DFT results

monoclinic gadolinium niobate by r²SCAN → net magnetic moment μ 0.00 μB/atom
Ta3BiO9 [P2_1/m] by HSE → net magnetic moment μ 0.00 μB/atom
Mn6Co6Ga3Ge [R3m] by r²SCAN → net magnetic moment μ 0.82 μB/atom
MoHoSr2O6 [P2_1/c] by r²SCAN (remark: 4f moments left out; the magnetic order is undecided) → net magnetic moment μ 0.10 μB/atom
Zr3Al2O [P4132] by r²SCAN → net magnetic moment μ 0.00 μB/atom
SnMgNa [Imm2] by r²SCAN → net magnetic moment μ 0.00 μB/atom
Cd2MoO4(SeO3) [P21] by r²SCAN → net magnetic moment μ 0.00 μB/atom
Zr3YN4 [R-3m] by r²SCAN → net magnetic moment μ 0.00 μB/atom
cesium ozonide [P2_1/c] by r2SCAN+U (remark: the magnetic order is undecided) → net magnetic moment μ 0.00 μB/atom
ScO [Pmmn] by r²SCAN → net magnetic moment μ 0.00 μB/atom
W5Nb [Cmmm] by rev-vdW-DF2 → net magnetic moment μ 0.00 μB/atom
Y2CaO4 [Fd-3m] by HSE → net magnetic moment μ 0.00 μB/atom